Computed values

[BEEF-vdW on rescaled rev-vdW-DF2 geometries] B at a subsurface interstitial site of the Si-terminated hexagonal-phase MoSi2(10-11) surface, B: 1.4 at./nm², strongest-binding site 2.15–4.3 Å deep (remark: the same calculation in rev-vdW-DF2 missed its lab check on pure metals): absorption energy of B relative to BH3(g) − 3/2 H2(g) (negative = exothermic) = 0.44 eV, energy relative to adsorbed B = 1.20 eV
[r²SCAN+rVV10 on rescaled rev-vdW-DF2 geometries] subsurface interstitial H under the Rh(111) surface, 1.8 H atoms/nm², most stable site 2.15 to 4.3 Å deep (remark: the slab may have a lower magnetic state): dissolution energy of hydrogen (reference: 0.5 H2 gas, negative means exothermic) = 0.30 eV
[BEEF-vdW on rescaled rev-vdW-DF2 geometries] subsurface C interstitial in Si-terminated C49-TiSi2(021), axes a < c < b, 1.2 C atoms/nm², most stable site up to 2.37 Å deep (remark: the same calculation in rev-vdW-DF2 missed its lab check on pure metals; the real surface would probably be partly covered by its own adatoms): absorption energy E_abs (C from gaseous CH4 minus 2 H2, negative values exothermic) = 2.33 eV, energy relative to adsorbed C = 0.96 eV